According to r2SCAN+rVV10, an inhibitor layer of acetylacetone (enol) (bound by Hacac → C5H7O2* + ½ H2) on clean Cu(111) surface (1.48 nm² cell, 0.7 molecules per nm²) has a mean d(O-Cu) of the bonds to the surface of 2.14 angstrom, a mean qB of the largest adsorbed fragment of each molecule of -0.73 e and a Δμz of the cell relative to the uninhibited surface, with z along the outward normal and positive meaning positive end outward of 0.81 e Å.

At the r²SCAN level, the boron interstitial in 4H-silicon carbide (4H polytype, charge +2, C3v symmetry, atom: the defect's B, with 3 C and 3 Si as neighbours) shows an on-site force constant along the stiffest axis (all other atoms fixed) of 17.9 eV/Å², a self-force constant along the middle principal axis with the rest of the lattice frozen of 17.7 eV/Å² and an on-site force constant along the softest direction (all other atoms fixed) of 7.17 eV/Å².

According to DLPNO-CCSD(T)/CBS//B3LYP-D4 plus ωB97M-V/SMD solvation with no outer waters and a literature proton hydration energy, the reversible dissociation of C4H7NO4(aq) to C4H6NO4⁻(aq) and H⁺(aq) (ligand, in any protonation state: L-aspartate) (remark: the same calculation in ωB97M-V/SMD missed its lab check; the method's mean absolute error on like measurements is 3.2 log units) has an acid dissociation constant (pKa) at 25 °C of 6.9.

According to scalar-relativistic r2SCAN, a two-atom system of uncharged Sc and Tl in free space (lowest electronic state found, head-on collision, by centre-of-mass energy) (remark: not checked against measurements) has a classical turning point at 300 eV of 0.885 angstrom, a classical turning point at 1000 eV of 0.646 angstrom and a classical turning point at 3000 eV of 0.4569 angstrom.

According to LAK, ScAgSn (P-62m, #189) (r2SCAN structure) has a ballistic conductance per unit area across the (0001) plane of 0.145 ×10¹⁵ S/m², a ballistic conductance per unit area across the (10-10) plane of 0.0907 ×10¹⁵ S/m², a ballistic conductance per unit area across the (11-20) plane of 0.0885 ×10¹⁵ S/m² and a ballistic conductance per unit area across the (10-11) plane of 0.134 ×10¹⁵ S/m².

At the r2SCAN-D4//ωB97X-D3(BJ) level, the gas-phase reaction Hf(CH3O)3Cp + SiF(OH)(OSiH3)2 → Hf(OSiF(OSiH3)2)(CH3O)2Cp + CH3OH (second reactant: a molecular model of a silanol beside a fluoride; surface modeled: silica) (remark: not checked against measurements) shows a molar reaction enthalpy ΔrH at T = 298 K of -34.9 kJ mol⁻¹.

According to ωB97M-V//ωB97X-D3(BJ), the gas-phase dissociation RuH2(PF3)4⁺ → RuH2(PF3)3 + PF3⁺ (remark: not checked against measurements) has a D(0 K) of 4.26 eV.

At the r²SCAN level, wurtzite GaN with Be on 8.33% of the cation sites and Ti on 8.33% of the cation sites (stress-free, one quasi-random Ga40Be4Ti4N48 cell) (remark: not checked against measurements) shows a piezoelectric coupling coefficient kt^2 of 1.2 %.

According to binary-encounter-Bethe (BEB) theory on Hartree-Fock orbitals with an ωB97M-V threshold, gaseous TaOBr2 (name: dibromooxotantalum) (remark: not checked against measurements; Hartree-Fock's electronic state may differ from DFT's) has a total electron ionization cross section at 70 eV of 12.5 Å², a total electron ionization cross section at 100 eV of 12.1 Å², a total electron ionization cross section at 200 eV of 9.49 Å², a total electron ionization cross section at 500 eV of 5.54 Å² and a total electron ionization cross section at 1000 eV of 3.35 Å².

At the harmonic transition-state theory on r2SCAN+rVV10//rev-vdW-DF2 level, the reaction SiF2N(CH3)2* → N(CH3)2* + SiF2* on Si-terminated C49-TiSi2(021) (axes a < c < b) (remark: the same calculation in rev-vdW-DF2 missed its lab check on barriers) shows a log₁₀ of the forward rate constant kf (s⁻¹) at 200 °C of 6.3, a log₁₀ of the forward rate constant kf (s⁻¹) at 300 °C of 7.6, a log₁₀ of the forward rate constant kf (s⁻¹) at 400 °C of 8.6 and a log10 kb (s⁻¹ per site, unit coverages) at 300 °C of 4.5.

According to HSE06 (partly with r2SCAN force constants) + T-matrix, an erbium dopant on a gallium site in cubic gallium arsenide (neutral) (remark: not checked against measurements; from a small supercell, whose images affect the defect strongly) has a frequency of resonant phonon scattering of 1.4 THz.

According to LAK with a full core hole on r2SCAN geometries, an O atom (neighbours In at 2.06 Å (which has 7 O), In at 2.09 Å (6 O), In at 2.15 Å (5 O)) in a-InGaZnO (In:Ga:Zn = 3:1:1) (defect-free, quenched sample 1, 1 eV broadening, energy scale calibrated to ZnO's measured peak) (remark: such values missed their lab check; a learned potential made the glass) has a leading-edge position of the O K-edge XAS at σ_abs = 0.25 Mb of 531.01 eV, an E_centroid (O K-edge XAS, 528–548 eV) of 538.30 eV, a position of the 1st of 3 absorption peaks at the O K edge of 532.9 eV, an E_peak (O K-edge XAS, 2nd of 3 peaks) of 537.8 eV and an energy of the 3rd of 3 peaks in the O K-edge XAS spectrum of 540.6 eV.

According to ωB97M-V//ωB97X-D3(BJ), the gas-phase dissociative ionization e⁻ + RuCl2(NH2) → RuCl(NH2)⁺ + Cl + 2 e⁻ (remark: not checked against measurements) has a 0 K thermochemical threshold energy of 11.60 eV.

At the LC-ωPBE-D3(BJ)/SMD//B3LYP-D4 with no outer waters level, the uptake of one C6H8O7 molecule by [Sn(OH)4(H2O)2](aq) to produce [Sn(C6H6O7)(OH)2(H2O)2](aq) with loss of 2 H2O (ligand, in any protonation state: citrate) (remark: not checked against measurements, and ωB97M-V/SMD's mean absolute error on binding constants is 8.1 log units) shows a base-10 logarithm of the equilibrium constant at 25 °C of 9.4.

According to r²SCAN, Br_i diffusion in sapphire (alumina) (path: the lowest for long-range travel, charge +1) (remark: a rival form or path lies close; not checked against measurements) has a lowest eigenvalue of the saddle-point elastic dipole tensor relative to the orientation-averaged ground state (positive for lattice expansion) of -20.5 eV, a ΔP2 (ΔP1 ≤ ΔP2 ≤ ΔP3), principal values of the saddle-point elastic dipole minus the orientation-averaged ground-state dipole, positive = expansive of -3.0 eV and a max. principal value of the migration dipole tensor, transition state minus orientational average of the ground state (> 0 for expansion) of 17.2 eV.

According to scalar-relativistic PBE0, an isolated pair of neutral Sc and Se atoms (lowest electronic state found, relative to the separate atoms) (remark: not checked against measurements) has an interatomic potential at 0.6 Å of 702.7 eV, an interatomic potential at 0.7 Å of 429.8 eV, an interatomic potential at 0.8 Å of 276.0 eV, an interatomic potential at 0.9 Å of 179.6 eV, an interatomic potential at 1 Å of 115.9 eV and an interatomic potential at 1.1 Å of 74.83 eV.

According to ωB97M-V//ωB97X-D3(BJ), gaseous MoCl3(PMe3)⁻ (quintet, anion of: trichloro(trimethylphosphine)molybdenum) has a ΔE_elec(singlet − quintet) of 0.54 eV and a triplet–quintet electronic energy gap, E(triplet) − E(quintet) of 0.60 eV.

According to PBEsol on HSE06 geometries, a boron dopant on a silicon site complexed with a gallium dopant on a silicon site in low quartz (silica) (charge -1, spin 1/2, about C1 symmetry, nucleus: Si with 4 O at 1.60 to 1.63 Å, 3.17 Å from the atom with the most spin) has a net spin within the atom's Voronoi cell of 0.000 electrons.

At the r2SCAN+rVV10 level, wurtzite-type ZnO containing 2.08 at.% substitutional selenium on an anion basis (stress-free, Zn48O47Se cell) (remark: not checked against measurements) shows a piezoelectric coupling coefficient kt^2 of 8.4 %.

According to HSE06, an O vacancy with added N near the interface of amorphous HfO2 on amorphous InGaZn4O7 (1.8 Å into the amorphous InGaZn4O7 from interface 1) (remark: one site in one model) has an integrated spin density in charge state -1 of 0.00 μB, a shortest bond length of the N atom, to Ga, charge state -1 of 1.845 angstrom and a partial charge of the nitrogen atom from intrinsic atomic orbitals, charge state -1 of -1.29 e.

According to r2SCAN-D4//ωB97X-D3(BJ), the gas-phase dissociative electron attachment e⁻ + SiH3(NEt2) → SiH2(NEt2) + H⁻ (remark: not checked against measurements) has a 0 K thermochemical threshold energy of 2.88 eV.

According to r2SCAN+rVV10//rev-vdW-DF2, the decomposition of adsorbed SiHBr3 to adsorbed SiHBr2 and adsorbed Br on the silicon-terminated (10-11) face of hexagonal MoSi2 (remark: not checked against measurements; the surface itself rearranges) has a reaction energy relative to isolated adsorbed species, without coadsorbate interactions of -1.26 eV.

At the r2SCAN+rVV10 level, Si(OEt)4 adsorbed on bare InP(110) (coverage 0.68 per nm², intact) (remark: this method missed its lab check) shows an E_ads (negative for stable adsorption) of -1.47 eV.

At the rev-vdW-DF2 level, the dissociation step Al(C5H7O2)* → Al* + C5H7O2* (C5H7O2 = acetylacetonate) on Mo(321) (acac: acetylacetonate) (remark: this method missed its lab check; the saddle has no imaginary mode on a rigid slab; DFT didn't follow the whole path) shows an energy barrier for the surface reaction from the adsorbed initial state of 0.88 eV.

At the scalar-relativistic r2SCAN level, an isolated pair of neutral K and Cu atoms (lowest electronic state found, spin-unrestricted) shows a net unpaired electron count at an internuclear distance of 0.5 Å of 2, a net unpaired electron count at an internuclear distance of 0.6 Å of 2, a net unpaired electron count at an internuclear distance of 0.7 Å of 0.00, a net unpaired electron count at an internuclear distance of 0.8 Å of 0.00, a net unpaired electron count at an internuclear distance of 0.9 Å of 0.00 and a net unpaired electron count at an internuclear distance of 1 Å of 0.00.

According to LAK + Boltzmann transport with a constant relaxation time, Nb3S4 (P63/m, #176) (r2SCAN structure) (remark: the same calculation in r2SCAN missed its lab check on Hall coefficients for a constant mean free path; the mean Hall coefficient's sign depends on the scattering that is assumed; so anisotropic that a polycrystal's value can lie far from the mean) has a low-field Hall coefficient R0 for H ∥ a at T = 295 K of -10.7 ×10⁻¹⁰ m³/C, an ordinary Hall resistivity per unit field ρH/B at 295 K for weak B along c (negative for electron-like conduction) of 9.50 ×10⁻¹⁰ m³/C and a low-field ordinary Hall constant at 295 K, averaged over field directions (positive if hole-like) of -3.99 ×10⁻¹⁰ m³/C.

At the LDA level, polar orthorhombic (Pca21) Hf0.5Zr0.5O2 with Ti on 12.5% of the cation sites (stress-free, one quasi-random Hf14Zr14Ti4O64 cell, single domain, axis 1 the long one and 3 along the polarization as counted from fluorite) (remark: not checked against measurements) shows an elastic modulus C11 of 378 GPa, an elastic modulus C22 of 397 GPa, an elastic modulus C33 of 378 GPa, an elastic modulus C23 of 129 GPa, an elastic modulus C13 of 110 GPa and an elastic modulus C12 of 149 GPa.

According to scalar-relativistic r2SCAN, a two-atom system of uncharged Be and Os in free space (lowest electronic state found) has a HOMO eigenvalue at an interatomic distance of 0.45 Å of -5.26 eV, a HOMO eigenvalue at an interatomic distance of 0.5 Å of -4.87 eV, a HOMO eigenvalue at an interatomic distance of 0.6 Å of -4.40 eV, a HOMO eigenvalue at an interatomic distance of 0.7 Å of -4.17 eV, a HOMO eigenvalue at an interatomic distance of 0.8 Å of -4.04 eV and a HOMO eigenvalue at an interatomic distance of 0.9 Å of -3.96 eV.

According to r²SCAN, a Ga atom (bonded to 4 O; 3.15 Å from the defect) at an O vacancy holding one H (charge +1; as H on metal; the missing O was bonded to 1 In, 1 Ga and 1 Zn; nearest metals Ga at 1.8 Å, Zn at 1.9 Å, In at 2.2 Å, Zn at 3.2 Å and Ga at 3.2 Å) in non-crystalline InGaZnO4 formed by cooling at 270 kelvin per picosecond (remark: not checked against measurements; a learned potential made the glass; without the cell's charged background, about 0.2 eV higher per unit of positive charge; with the core hole its sign may differ) has an initial-state Ga 1s core-level shift (CLS) from the mean Ga binding energy in the defect-free film of -0.25 eV and a Ga 1s BE shift (initial state only, same atom, defective minus pristine) of 0.01 eV.

At the B3LYP-D4/C-PCM level, the first transition state in the aqueous oxidation of the Ge-Si bond of GeH-Si at a corner of a ten-atom cage cut from silicon and capped with H, as on a (111) face, with Si elsewhere (a cluster model of SiGe) by H2O2 (3 further explicit waters, etchant at 1 mol/L, multistep oxidation; at this point: Si-O forms and 2 H transfers) shows a Ge–Si distance to the leaving group of 2.565 angstrom and a modulus of the imaginary frequency ωi of 494 cm⁻¹.

At the DD-RSH-CAM level, an aluminum dopant on an arsenic site in arsenic triselenide (C2/m, #12) (on the 4i site with 6 Se neighbours at a mean 2.68 Å) (remark: this charge state isn't settled) shows a nearest-neighbour Al–Se distance, charge state 0 of 2.50 angstrom, a distance of the Al atom from the lattice site, charge 0 of 0.10 angstrom, a nearest-neighbour Al–Se distance, charge state -2 of 2.50 angstrom and a distance of the Al atom from the lattice site, charge -2 of 0.20 angstrom.

According to r2SCAN+rVV10, a polar o-phase (Pca21) HfO2 (111) film with 3 layers of metal ions and vacuum on both sides (polar axis c, bare) (remark: not checked against measurements) has a mean M–(μ_2-O) bond distance on the face with negative bound charge of 1.98 angstrom, an average Bader charge of 2-fold cation-coordinated oxygen at the negatively polarized surface of -1.25 e, a mean M–(μ_3-O) bond distance on the face with negative bound charge of 2.13 angstrom, an average Bader charge of 3-fold cation-coordinated oxygen at the negatively polarized surface of -1.33 e, a mean M–(μ_4-O) bond distance on the face with negative bound charge of 2.19 angstrom and an average Bader charge of 4-fold cation-coordinated oxygen at the negatively polarized surface of -1.33 e.